Calculations on wurtzite Al0.75Sc0.25N doped with Zr (6.25% of cation sites), charge-compensated by cation vacancies (2.08% of cation sites) ((0001) film, -1% epitaxial strain, one Al32Sc12Zr3N48 SQS supercell, single-domain state) with r2SCAN (remark: not checked against measurements) yield an elastic constant C11 of 311 GPa, an elastic constant C12 of 159 GPa, an elastic constant C13 of 126 GPa, an elastic constant C33 of 232 GPa and an elastic constant C44 of 99 GPa.
Calculations on wurtzite GaN with Sc on 58.3% of the cation sites (stress-free, one quasi-random Sc28Ga20N48 cell, single domain) with HSE06 (remark: not checked against measurements) yield an elastic constant C11 of 265 GPa, an elastic constant C12 of 154 GPa, an elastic constant C13 of 132 GPa, an elastic constant C33 of 109 GPa and an elastic constant C44 of 96 GPa.
With LDA, we obtain for hexagonal wurtzite ZnO (single-domain (0001) epitaxial film, -1% in-plane biaxial strain) (remark: not checked against measurements) an elastic constant C11 of 222 GPa, an elastic constant C12 of 143 GPa, an elastic constant C13 of 130 GPa, an elastic constant C33 of 261 GPa and an elastic constant C44 of 36 GPa.
With PBEsol, we obtain for Dy-doped wurtzite AlN with Dy on 25% of cation sites (unstressed single-domain crystal, disorder represented by a single Al36Dy12N48 quasirandom cell) (remark: not checked against measurements) an elastic constant C11 of 271 GPa, an elastic constant C12 of 130 GPa, an elastic constant C13 of 117 GPa, an elastic constant C33 of 246 GPa and an elastic constant C44 of 79 GPa.
With PBEsol, we obtain for Mn-doped polar orthorhombic Hf0.5Zr0.5O2 (Pca2₁) with Mn on 6.25% of cation sites and charge-compensating vacancies on 3.12% of O sites (zero stress, single Hf15Zr15Mn2O62 SQS, single domain, axis 1 ∥ long axis, axis 3 ∥ P (fluorite reference)) (remark: not checked against measurements) an elastic constant C11 of 340 GPa, an elastic constant C22 of 353 GPa, an elastic constant C33 of 360 GPa, an elastic constant C23 of 124 GPa, an elastic constant C13 of 110 GPa and an elastic constant C12 of 135 GPa.
With PBEsol, we obtain for polar orthorhombic (Pca21) Hf0.5Zr0.5O2 with Cd on 6.25% of the cation sites and compensating vacancies on 3.12% of the O sites (stress-free, one quasi-random Hf15Zr15Cd2O62 cell, single domain, axis 1 the long one and 3 along the polarization as counted from fluorite) (remark: not checked against measurements) an elastic constant C11 of 345 GPa, an elastic constant C22 of 350 GPa, an elastic constant C33 of 356 GPa, an elastic constant C23 of 125 GPa, an elastic constant C13 of 118 GPa and an elastic constant C12 of 142 GPa.
With r²SCAN+rVV10, we obtain for polar orthorhombic (Pca21) Hf0.5Zr0.5O2 with Mn on 3.12% of the cation sites and compensating vacancies on 1.56% of the O sites (stress-free, one quasi-random Zr16Hf15MnO63 cell, single domain, axis 1 the long one and 3 along the polarization as counted from fluorite) (remark: not checked against measurements) an elastic constant C11 of 377 GPa, an elastic constant C22 of 387 GPa, an elastic constant C33 of 385 GPa, an elastic constant C23 of 128 GPa, an elastic constant C13 of 115 GPa and an elastic constant C12 of 147 GPa.
Calculations on Ga-doped polar orthorhombic Hf0.5Zr0.5O2 (Pca2₁) with Ga on 6.25% of cation sites and charge-compensating vacancies on 1.56% of O sites (zero stress, single Hf15Zr15Ga2O63 SQS, single domain, axis 1 ∥ long axis, axis 3 ∥ P (fluorite reference)) with PBEsol (remark: not checked against measurements) yield an elastic constant C11 of 328 GPa, an elastic constant C22 of 375 GPa, an elastic constant C33 of 380 GPa, an elastic constant C23 of 129 GPa, an elastic constant C13 of 104 GPa and an elastic constant C12 of 132 GPa.
Calculations on wurtzite AlN with B on 8.33% of the cation sites ((0001) film at +1% biaxial strain, one quasi-random Al44B4N48 cell, single domain) with PBEsol (remark: not checked against measurements) yield an elastic constant C11 of 375 GPa, an elastic constant C12 of 126 GPa, an elastic constant C13 of 111 GPa, an elastic constant C33 of 339 GPa and an elastic constant C44 of 120 GPa.
Calculations on wurtzite AlN with Si on 6.25% of the cation sites and compensating vacancies on 2.08% of the cation sites (stress-free, one quasi-random Al44Si3N48 cell, single domain) with LDA (remark: not checked against measurements) yield an elastic constant C11 of 384 GPa, an elastic constant C12 of 138 GPa, an elastic constant C13 of 108 GPa, an elastic constant C33 of 359 GPa and an elastic constant C44 of 112 GPa.
Calculations on Fe-doped wurtzite AlN with Fe on 4.17% of cation sites (unstressed single-domain crystal, disorder represented by a single Al46Fe2N48 quasirandom cell) with HSE06 (remark: not checked against measurements) yield an elastic constant C11 of 399 GPa, an elastic constant C12 of 141 GPa, an elastic constant C13 of 112 GPa, an elastic constant C33 of 374 GPa and an elastic constant C44 of 120 GPa.
Calculations on Mg and Sn co-doped wurtzite AlN (16.7% and 16.7% of cation sites, respectively) (unstressed single-domain crystal, disorder represented by a single Al32Mg8Sn8N48 quasirandom cell) with PBEsol (remark: not checked against measurements) yield an elastic constant C11 of 307 GPa, an elastic constant C12 of 120 GPa, an elastic constant C13 of 98 GPa, an elastic constant C33 of 288 GPa and an elastic constant C44 of 87 GPa.
With r2SCAN, we obtain for Y-doped polar orthorhombic Hf0.5Zr0.5O2 (Pca2₁) with Y on 12.5% of cation sites and charge-compensating vacancies on 3.12% of O sites ((111) film with ε_xx = ε_yy = 0% in the film plane, one quasirandom Hf14Zr14Y4O62 supercell, monodomain, index 1 for the long axis, index 3 for the polarization direction relative to fluorite) (remark: not checked against measurements) an elastic constant C11 of 322 GPa, an elastic constant C22 of 379 GPa, an elastic constant C33 of 383 GPa, an elastic constant C23 of 129 GPa, an elastic constant C13 of 106 GPa and an elastic constant C12 of 135 GPa.
Calculations on wurtzite GaN doped with Ti (18.8% of cation sites), charge-compensated by cation vacancies (6.25% of cation sites) (unstressed single-domain crystal, disorder represented by a single Ga36Ti9N48 quasirandom cell) with r2SCAN (remark: not checked against measurements) yield an elastic constant C11 of 293 GPa, an elastic constant C12 of 125 GPa, an elastic constant C13 of 97 GPa, an elastic constant C33 of 296 GPa and an elastic constant C44 of 80 GPa.
Calculations on Be and Sn co-doped wurtzite AlN (16.7% and 16.7% of cation sites, respectively) (unstressed single-domain crystal, disorder represented by a single Al32Be8Sn8N48 quasirandom cell) with PBEsol (remark: not checked against measurements) yield an elastic constant C11 of 335 GPa, an elastic constant C12 of 123 GPa, an elastic constant C13 of 102 GPa, an elastic constant C33 of 324 GPa and an elastic constant C44 of 95 GPa.
Calculations on Ca and Hf co-doped wurtzite Al0.75Sc0.25N (8.33% and 8.33% of cation sites, respectively) (unstressed single-domain crystal, disorder represented by a single Al28Sc12Hf4Ca4N48 quasirandom cell) with HSE06 (remark: not checked against measurements) yield an elastic constant C11 of 278 GPa, an elastic constant C12 of 144 GPa, an elastic constant C13 of 129 GPa, an elastic constant C33 of 188 GPa and an elastic constant C44 of 96 GPa.